Simulation summary

Task: estimate the DFT (r2SCAN) result for TaNb2Mo3 (1 1 0) in P4/mmm (film thickness 4.5 Å).
Answer: work function 4.5 eV

Task: estimate the SOGGA result for Hf4CoP (1 0 1) in P4/mcc (film thickness 8.1 Å).
Answer: work function 3.6 eV

Q: What does hybrid DFT (HSE06) give for a (100) film of Sc2Co2Zn (about 10 Å thick (on the ordered crystal's own axes))?
A: The work function is 3.8 eV.

Task: estimate the DFT (PBEsol) result for Sr2AuAl (11-20) in R3m (film thickness 4.5 Å).
Answer: work function 2.9 eV

Task: estimate the DFT (r2SCAN) result for LaFeO3 (11-20) in R-3c (film thickness 5.4 Å).
Answer: work function 4.1 eV

Task: estimate the HSEsol result for a (10-10) film of MgSc3In2 (about 9 Å thick ({211} on the underlying cubic axes), with Pb for the outermost In).
Answer: work function 3.6 eV

Task: estimate the DFT (r2SCAN) result for Ca2CuFeO3Se (1 0 0) in P4/nmm (film thickness 9.5 Å).
Answer: work function 3.4 eV

Task: estimate the DFT (PBEsol) result for IrPdGe2 (1 0 0) in Pmn21 (film thickness 5.4 Å).
Answer: work function 4.7 eV